DFT results

PBEsol on HSE06 geometries run on α-aluminum(III) oxide, complex of an yttrium substitutional on aluminum and a vacant aluminum site (Y_{Al}–Va_{Al}), charge 0, spin 1/2, about C1 symmetry, nucleus: Al with 6 O at 1.86 to 1.97 Å, part of the defect, 3.64 Å from the atom with the most spin (remark: a lower, rearranged state exists) finished: quadrupole coupling eQVzz/h of ²⁷Al = 4.98 MHz, net spin on the atom (in its Voronoi cell) = 0.000 electrons
PBEsol ΔSCF on r2SCAN geometries run on wurtzite aluminium nitride, phosphorus substitutional on nitrogen (P_{N}), charge +4, atom: N with 1 P at 1.76 Å and 3 Al at 1.87 to 1.98 Å, 1.8 Å from the defect (remark: such values missed their lab check; metastable, as the same atoms form a lower defect; an unsure alignment) finished: core-level N 1s binding-energy shift (relative to the perfect crystal) = 3.01 eV
HSE06 on r2SCAN geometries run on a-In–Ga–Zn–O with cation ratio In:Ga:Zn = 3:2:1, In atom (bonded to 6 O; 3.31 Å from the defect) at interstitial H (charge -1; as H on metal; nearest metals In at 1.8 Å, In at 1.9 Å, Zn at 3.0 Å, In at 3.2 Å and Ga at 3.2 Å) (remark: such values missed their lab check, which had only other elements; a learned potential made the glass; usually not the lowest form at this charge; includes a lasting rearrangement of the glass; the sign means little, as η is near 1) finished: quadrupole coupling C_Q of ¹¹⁵In = -316 MHz
rev-vdW-DF2 run on unpassivated (110) face of rutile-structured TiO₂, ordered monolayer of the thiol C11H24S (R-SH → RS* + H*, R = undecyl, H* on a surface anion), grafting density 3.49 molecules/nm², 2 per simulation cell (remark: sensitive to the slab's thickness; protons moved, so the layer isn't quite the equation's product) finished: number of gauche bonds in the tails = 0 per cell, mean number of bonds to the surface = 1 per molecule, mean bond length from the molecule's S to the surface's Ti = 2.58 Å
DD-PBE0 on HSE06 geometries run on zinc-blende gallium monoarsenide in No. 216, tungsten substitutional on gallium (W_{Ga}), charge 0, spin 1/2, about D2d symmetry, nucleus: As with 4 Ga at 2.45 to 2.46 Å, 4.7 Å from the atom with the most spin, mean of 4 alike (remark: the ground state is unsure) finished: quadrupole coupling eQVzz/h of ⁷⁵As = -3.66 MHz, net spin on the atom (in its Voronoi cell) = 0.001 electrons
HISS run on substitutional F on the O site in amorphous Ga-Zn-O (Ga:Zn = 2:1), in place of an O atom that had two Ga neighbors at 1.82 and 1.95 Å and one Zn neighbor at 1.98 Å (remark: a learned potential made the glass; not checked against measurements; one site in one model; includes a lasting rearrangement of the glass) finished: transition level below conduction band (+1/-1) = 0.16 eV
r2SCAN on HSE06 geometries run on c-boron nitride, complex of a carbon substitutional on nitrogen and a vacant nitrogen site (C_{N}–Va_{N}), charge +1, spin 1/2, about Cs symmetry, nucleus: B with 3 N at 1.50 Å, with the most spin (remark: in a test radical the isotropic part was over 25% off the all-electron value) finished: isotropic ¹¹B hyperfine coupling a = 40.7 MHz, axial ¹¹B hyperfine coupling b (A∥ = a + 2b) = 13.9 MHz
DD-r2SCAN run on zinc-blende ZnSe in No. 216, vacant zinc site (Va_{Zn}), M_tot = 0 μ_B at q = 0, M_tot = 1 μ_B at q = -1, metastable state at q = -1 (remark: one vibration describes it poorly; from an extrapolated curve; such barriers missed their lab check, and real ones can be far lower) finished: classical capture barrier from the configuration-coordinate curves (electron capture at charge 0) = 0.01 eV
DFT (r2SCAN) run on InSb (F-43m) with Te on 1.56% of the Sb sites (2.3×10²⁰ cm⁻³), periodic array of neutral dopants, at the undoped r2SCAN+rVV10 lattice, no spin-orbit coupling (remark: not checked against measurements) finished: band velocity relative to the undoped band's (corrected for the array's band folding, at the Fermi surface) = 0.98, spectral weight kept by the unfolded band (at the Fermi surface) = 98 %, share of the band on Te (at the Fermi surface) = 1.2 %, share of the band on the replaced atom before doping (at the Fermi surface) = 0.7 %
HSE06 on r2SCAN geometries run on a-In–Ga–Zn–O with cation ratio In:Ga:Zn = 5:1:6, Zn atom (bonded to 5 O; to 6 O without the defect; 2.47 Å from the defect) at an O vacancy (charge +2; the missing O was bonded to 2 In and 2 Zn; nearest metals In at 2.2 Å, Zn at 2.5 Å, Zn at 2.5 Å, Zn at 2.9 Å and Zn at 3.2 Å) (remark: such values missed their lab check; a learned potential made the glass; includes a lasting rearrangement of the glass) finished: quadrupole coupling C_Q of ⁶⁷Zn = 15.6 MHz
ωB97M-V/SMD//B3LYP-D4 run on second intermediate in the aqueous cleavage of the Ge-O bond of Ge(OGeH₃)(OH)₂-OGeH₃ (a cluster model of GeO₂) by acid hydrolysis with H₃O⁺, 3 further explicit waters, etchant at 1 mol/L, associative path; at this point: adduct finished: Ge-O Wiberg bond order (bond to the leaving group) = 0.32, intrinsic atomic orbital charge on the central Ge = 1.73 e, intrinsic atomic orbital charge on the leaving O = -0.78 e
DFT (r2SCAN) run on an extra Ti atom in amorphous Al2O3, charge +1, Fermi level at mid-gap, mean over cells' lowest sites (remark: not checked against measurements; a learned potential made the glass; charge or spin leaves the guest in some cells) finished: solution energy (against bulk Ti) = 0.32 eV, solution energy (against a free Ti atom) = -4.32 eV